Calculated properties

RhNaK2H6 [P-3m1] by DFT-PBEsol => formation energy from the elements -0.37 eV per atom
B3GaN4 [P3m1] by RPA@r²SCAN => formation energy from the elements -0.77 eV per atom
SrAl2GaGe [Imm2] by r²SCAN+rVV10 (remark: doubtful: it includes the strain energy of another functional's geometry) => formation energy from the elements -0.34 eV per atom
Al2In3N5 [I-4m2] by DFT-PBEsol => formation energy from the elements -0.52 eV per atom
NaLiO [P4/nmm] by RPA@r²SCAN => formation energy from the elements -1.43 eV per atom
Ba2AuAs [Fm-3m] by SCAN+rVV10 => formation energy from the elements -1.15 eV per atom
stannite copper cadmium germanium selenide by DFT (LDA) (remark: doubtful: it includes the strain energy of another functional's geometry) => formation energy from the elements -0.30 eV per atom
Pt3SnS8 [C2/m] by BEEF-vdW (remark: doubtful: it relaxed to a cell whose proportions differ from the given one's by over 8%) => formation energy from the elements -0.40 eV per atom
VTeCl [C2/m] by TM (remark: doubtful: it includes the strain energy of another functional's geometry) => formation energy from the elements -0.81 eV per atom
SnCu2BeTe4 [I-42m] by DFT-HSE06 => formation energy from the elements -0.31 eV per atom
B2Al2N3As [Cmm2] by DFT (LDA) (remark: doubtful: it includes the strain energy of another functional's geometry) => formation energy from the elements -0.52 eV per atom
WPt2Ni2 [C2/m] by RPA@r²SCAN => formation energy from the elements -0.22 eV per atom
InScGaN3 [Imm2] by r²SCAN+rVV10 => formation energy from the elements -0.80 eV per atom
Cd2PbBeS4 [I-42m] by DFT-r2SCAN => formation energy from the elements -0.79 eV per atom
LiH3N3C3O3Cl [R3m] by MACE-MPA-0 (machine-learned potential) => formation energy from the elements -1.00 eV per atom
Pt3Cd [P-6m2] by DFT-r2SCAN => formation energy from the elements -0.09 eV per atom
ZnSc2Hf3 [P4/mmm] by DFT-HSE06 => formation energy from the elements 0.01 eV per atom
Ni2Zr2Y [I4/mmm] by RPA@r²SCAN => formation energy from the elements -0.22 eV per atom
CaAsPN4 [Cc] by optB88-vdW (remark: doubtful: it includes the strain energy of another functional's geometry) => formation energy from the elements -0.59 eV per atom
Mg2ZnCd3S2Se4 [P1] by DFT-PBEsol => formation energy from the elements -0.84 eV per atom
Ba4CaS5 [I4/mmm] by DFT-r2SCAN => formation energy from the elements -2.40 eV per atom
TiYO [P4/nmm] by DFT-HSE06 => formation energy from the elements -1.93 eV per atom
strontium hexafluorogermanate [Fm-3m] by SCAN+rVV10 => formation energy from the elements -3.30 eV per atom
NaCuC2 [P4/mmm] by DFT-r2SCAN => formation energy from the elements 0.23 eV per atom
Ru4V3Zr [P4/mmm] by OFR2 (remark: doubtful: it includes the strain energy of another functional's geometry) => formation energy from the elements -0.29 eV per atom
Ca2KRbSb2 [P4mm] by vdW-DF3-opt2 (remark: doubtful: it includes the strain energy of another functional's geometry) => formation energy from the elements -0.85 eV per atom
SnZnAu2STe3 [Cm] by AM05 (remark: doubtful: it includes the strain energy of another functional's geometry) => formation energy from the elements -0.13 eV per atom
Ni2PdCo2 [C2/m] by optB86b-vdW (remark: doubtful: it includes the strain energy of another functional's geometry) => formation energy from the elements 0.05 eV per atom
AuYTe2 [R-3m] by WC => formation energy from the elements -0.74 eV per atom
TaSi4C5 [P3m1] by DFT-r2SCAN => formation energy from the elements -0.19 eV per atom
CsHBrI [Pm] by PET-MAD-S 1.6 (machine-learned potential) => formation energy from the elements -1.13 eV per atom
Tl2CaO2 [R-3m] by OFR2 (remark: doubtful: it includes the strain energy of another functional's geometry) => formation energy from the elements -1.62 eV per atom